Computed values

Sc3CoAu2 (P4/mmm), on the lattice of Sc3CoPd2 | r2SCAN | lowest optical phonon at the zone centre (negative if imaginary) 56.13 cm⁻¹
orthorhombic W₃MoV₆ (Amm2) | optB88-vdW | density of states within about 0.2 eV of the Fermi level 1.008 states/eV per atom
Hf2Se3Te (Cm), at 4 GPa | r2SCAN+D3(BJ) | density of states within about 0.2 eV of the Fermi level 0.070 states/eV per atom
monoclinic Sn₃STe₂ (Cm) | WC | volume 28.4 Å³/atom
monoclinic MnCd₂I₅Cl (Cm), under uniaxial strain of -1.5% in the [100] direction | r2SCAN+rVV10 | theoretical band gap 2.15 eV
rhombohedral Al₃Ga₂As₅ (R3m) | PBEsol | elastic constant C13 35.84 GPa | elastic constant C33 141.5 GPa | elastic constant C44 36.10 GPa | Poisson's ratio (Hill average) 0.258 | Vickers hardness (empirical estimate) 6.185 GPa | longitudinal speed of sound in a polycrystal 5.382 km/s
trigonal Au₂ScYGe₂ (P3m1), (0001)-plane biaxial strain: -0.8% | r2SCAN | volume 19.6 Å³/atom
cubic Hf₃As₄ (I4̄3d) | PBEsol | density of states within about 0.4 eV of the Fermi level 0.211 states/eV per atom | shear modulus (Hill average) 71.76 GPa | Young's modulus (Hill average) 181.7 GPa | elastic constant C11 239.3 GPa | elastic constant C12 74.70 GPa | elastic constant C44 65.47 GPa
Ba2AuSb (R-3m) | PBEsol+D3 | volume 33.1 Å³/atom
orthorhombic MoScB₂ (Amm2) | LDA | density of states within about 0.2 eV of the Fermi level 0.373 states/eV per atom | mean Fermi velocity 4.325 10⁵ m/s
tetragonal AcLi₂BS₄ (I4̄2m) | r2SCAN | formation energy -1.56 eV/atom
cubic Cu₂Ni₆C (Fm3̄m) | r2SCAN | formation energy 0.04 eV/atom
rhombohedral TaBiCa₂O₆ (R3̄) | PBEsol | elastic constant C13 79.88 GPa | elastic constant C33 181.5 GPa | elastic constant C44 62.04 GPa | Poisson's ratio (Hill average) 0.297 | longitudinal speed of sound in a polycrystal 5.691 km/s | transverse speed of sound in a polycrystal 3.061 km/s
orthorhombic Tl₂H₂I₃Br (Fmm2), (001)-plane biaxial strain: -0.5% | SCAN+rVV10 | volume 31.1 Å³/atom
C49 ZrSi₂ | LDA | density of states within about 0.2 eV of the Fermi level 0.250 states/eV per atom
tetragonal In₂VNb₅ (I4/mmm) | MACE-MPA-0 (machine-learned potential) | volume 18.6 Å³/atom
Y2In2GaN5 (R-3m), -0.75% biaxial strain in the (10-10) plane | r2SCANh | theoretical smallest direct gap 2.528 eV | energy relative to the unstrained cell 1.331 meV/atom | mean in-plane stress, positive in tension -2.324 GPa
triclinic Al₂Be₂Si₂P₅N (P1), under uniaxial strain of -3.6% in the [100] direction | PBEsol | lowest optical phonon at the zone centre (negative if imaginary) 114.6 cm⁻¹
orthorhombic HfSr₂Se₄ (Pbam) | r2SCAN | lowest optical phonon at the zone centre (negative if imaginary) 10.78 cm⁻¹ | mean electronic relative permittivity 6.174 | long-wavelength refractive index (mean over directions) 2.485
Li2ReBr4Cl2 (P-1) | r2SCAN+rVV10 (remark: not the ground state; doubtful) | electron effective mass 2.00 m_e
tetragonal GaNaFr₂Cl₅F (I4mm) | PBEsol | hole mass (harmonic mean over directions) 1.326 m_e | shear modulus (Hill average) 11.83 GPa | Young's modulus (Hill average) 30.28 GPa | highest zone-centre vibration of the computed cell 441.8 cm⁻¹ | Poisson's ratio (Hill average) 0.280 | longitudinal speed of sound in a polycrystal 2.879 km/s
rhombohedral VGa₃O₇ (R3m), (112̄0)-plane biaxial strain: -1% | HSE06 | theoretical band gap 4.99 eV
monoclinic PS₂ (C2) | DSH | theoretical band gap 3.03 eV
RuRhGa2 (P4/mmm) | r2SCAN+rVV10 | volume 13.4 Å³/atom